Simulation summary

V2Fe (No. 164), at 2.5 GPa
functional: HISS
electronic DOS in a window of about ±0.2 eV centered on the Fermi energy: 0.221 states/eV per atom

Pb5Hg2S6Se (No. 44)
functional: AM05
directionally averaged hole effective mass (harmonic mean): 0.874 m_e

Zn3STe2 (Imm2)
functional: r²SCAN+rVV10
formation enthalpy: -0.66 eV atom⁻¹

Co3Al (No. 139)
functional: SOGGA
electronic DOS in a window of about ±0.4 eV centered on the Fermi energy: 1.181 states/eV per atom
spin polarization around the Fermi energy: -63.83 %
maximum local spin moment: 1.664 μ_B